* Sc7Sb2Te2 (space group Imm2, no. 44): DFT-r2SCAN electrons per atom (filled shells, Te 5s) 1.7, band centre from the Fermi level (filled shells, Te 5s) -12.78 eV, electrons per atom (filled shells, Te 5p) 4.6, band centre from the Fermi level (filled shells, Te 5p) -4.51 eV
* Zn5Rh5Sr2 (space group Pmmm, no. 47): DFT-r2SCAN states at the Fermi level 0.41 per eV per atom